According to optB86b-vdW, a bilayer of GaSe-type GaInTe2 (Te-In-Ga-Te from the bottom) on GaSe-type GaInTe2 (Te-Ga-In-Te from the bottom) in AbbA AbbA stacking (stacking listed bottom to top, anions in uppercase) (remark: not checked against measurements; sensitive to the choice of valence shells) has a stacking energy relative to AbbA BccB of 97.20 meV per unit cell and a perpendicular distance between facing atomic planes of neighbouring layers of 4.091 Å.

According to TASK, interstitial H near the interface of SiO2 on Si0.5Ge0.5(001) strained to Si (distance to interface 2 = 0.9 Å, in a-SiO2, CN(O) = 1 at q = +1, CN(Si) = 1 at q = -1) (remark: one site in one model; shallow levels aren't counted; its rebonding leaves an atom further out short of a bond) has a charge state with minimum formation energy at the Si0.5Ge0.5 VBM of 0.00 e and a stable charge state at the CBM of Si0.5Ge0.5 of -1 e.

According to ωB97M-V//r2SCAN+rVV10, a neutral P atom on As's site in clean (110) surface of GaAs strained in-plane by +3.0% (surface supercell of 1.44 nm²) (remark: r2SCAN+rVV10 missed its lab check) has a segregation energy from the sixth atomic layer to the top atomic layer, negative if favourable of 0.13 eV, an E_seg (layer 6 → layer 2), negative if favorable of -0.02 eV, a total-energy difference E_3rd layer − E_6th layer of 0.02 eV and an E_seg(6→4), negative = favourable of 0.00 eV.

According to r2SCAN molecular dynamics, the recoil ejection of Al from the surface of initially bare Al(110), then modified (added Cl: 4.4 per nm²) (kick along the outward normal to the Al atom, which has 7 Al-Al and 2 Al-Cl bonds to the surface and lies 2.12 Å below the highest atom, 0.90 nm² cell at 0 K) (remark: not checked against measurements) has an estimated outward kinetic energy E_k retained by the aluminum atom after ejection by a recoil of 10.26 eV of 0.17 eV, an estimated outward kinetic energy E_k retained by the aluminum atom after ejection by a recoil of 11.05 eV of 0.36 eV, an estimated outward kinetic energy E_k retained by the aluminum atom after ejection by a recoil of 12.81 eV of 1.61 eV and an estimated outward kinetic energy E_k retained by the aluminum atom after ejection by a recoil of 14.76 eV of 3.99 eV.